{"compound": "(111) BP surface", "space_group": "F-43m", "system": "18.3 Å slab, cut between atomic planes 1.96 Å apart, with B outermost on one side and P on the other, reconstructed in a cell of 3.21 × 5.55 Å, on the side cut with B outermost, for the outermost P atom", "method": "DFT-r2SCAN", "remark": "may depend on the slab's thickness", "Bader charge [e]": -0.61, "shortest P-B distance [Å]": 1.881}
{"compound": "(0001) SiO₂ surface", "space_group": "P3₁21", "system": "α-quartz structure, 16.2 Å slab, cut between atomic planes 0.54 Å apart, with O outermost on both sides, reconstructed in a cell of 4.91 × 8.51 Å, for the O atom 0.17 Å below the outermost atom", "method": "DFT-r2SCAN", "remark": "the slab may have begun to change phase, so it may depend on the thickness; the clean faces are a reconstruction, which may need heat to form; may depend on the slab's thickness", "Bader charge [e]": -1.62, "shortest O-Si distance [Å]": 1.609}
{"compound": "(10-10) TaN surface", "space_group": "P-62m", "system": "ε-phase structure, 18.0 Å slab, with a stepped cut in a cell of 2.91 × 10.40 Å, on one of the slab's two faces, for the N atom 0.46 Å below the outermost atom", "method": "DFT-r2SCAN", "remark": "r2SCAN probably overstates the clean faces' magnetism; may depend on the slab's thickness", "Bader charge [e]": -1.57, "shortest N-Ta distance [Å]": 1.955}
{"compound": "Pt2Si", "space_group": "I4/mmm", "system": "(110) surface, 16.7 Å slab, with a stepped cut in a cell of 5.58 × 5.96 Å, for the outermost Si atom", "method": "DFT-r2SCAN", "Bader charge [e]": 1.38, "shortest Si-Pt distance [Å]": 2.331}
{"compound": "CdSe", "space_group": "F-43m", "system": "(100) surface, 18.4 Å slab, with a stepped cut in a cell of 6.13 × 6.13 Å, for the outermost Cd atom", "method": "DFT-r2SCAN", "remark": "may depend on the slab's thickness", "Bader charge [e]": 0.65, "shortest Cd-Se distance [Å]": 2.45}